First-principles data

crystal & symmetry & theory & formation energy [eV per atom] \\
\hline
L10 PtZn & P4/mmm & r2SCAN+rVV10 & -0.63 \\
triclinic Na2Mn3O7 & P-1 & r2SCAN+U & -1.95 \\
rhombohedral La2CCl & R-3m & r2SCAN meta-GGA & -1.26 \\
trigonal CaBi2O6 & P-31m & r2SCAN meta-GGA & -1.47 \\